formula	symmetry	system	method	result
PtNi<sub>2</sub>	I4/mmm, No. 139	on the lattice of PtCu2	TPSS	density of states N(E) averaged over approximately E<sub>F</sub> ± 0.2 eV 1.258 states/eV per atom; average Fermi velocity 3.058 10⁵ m/s; spin polarisation near the Fermi level -63.04 %; largest single-site spin moment (m<sub>max</sub>) 0.743 Bohr magnetons
Sr<sub>2</sub>ZrRuO<sub>6</sub>	I4/m, No. 87	-	DFT-PBEsol	density of states N(E) averaged over approximately E<sub>F</sub> ± 0.2 eV 0.261 states/eV per atom; spin polarisation near the Fermi level -92.05 %; largest single-site spin moment (m<sub>max</sub>) 1.388 Bohr magnetons